## Cl-terminated Si(111) (one Cl per top Si atom) with 10.4 Cl per nm² additionally adsorbed, reaction 1/2 Cl2(g) → Cl(surface), lateral cell area of 1.15 nm²
RPA@PBEsol//r2SCAN+rVV10 results
remark: r2SCAN+rVV10 missed its lab check on metals; a rebuilt layer, which a real surface needn't reach
mean reaction energy (from zero up to this coverage): -1.36 eV